Computed values

Formula	Space group	Case	Theory	Result
Ni-Ag-Cu compound Ni3Ag2Cu2	C2/m	using the Pd3Ag2Cu2 cell parameters	hybrid DFT (HSE06)	density of states within about 0.2 eV of the Fermi energy 0.267 states/eV per atom; spin polarization ratio near the Fermi energy -10.62 %; highest spin moment of any atom 1.041 μ_B
Mg-Zr-Mo compound MgZr2Mo	P4/mmm	ε_[001] = +1.5%, uniaxial	r²SCAN+rVV10	density of states within about 0.2 eV of the Fermi energy 0.905 states/eV per atom; average Fermi velocity 3.293 10⁵ m/s; energy relative to the unstrained structure 0.745 meV per atom; uniaxial stress σ (positive in tension) 0.775 GPa